{"formula": "rearranged form of bare monoclinic HfO2(001), then modified (added HCl: 8.5 per nm²)", "case": "recoil ejection of HCl from the surface, E_recoil = 0.1816 eV applied to HCl as a whole along the outward surface normal, no covalent bond to the surface, Cl outermost, 1.06 nm² surface cell, 0 K, one trajectory", "xc": "r2SCAN molecular dynamics", "maximum attractive force on the departing HCl [eV/Å]": 0.09, "Δz of HCl at F_max [Å]": 0.57, "ejection angle from the surface normal as the HCl clears the surface [°]": 9, "translational kinetic energy of HCl parallel to the surface at the moment of escape [eV]": 0.00, "internal kinetic energy of HCl at the moment of escape [eV]": 0.00, "total kinetic energy of the slab atoms at the moment the HCl comes clear [eV]": 0.00}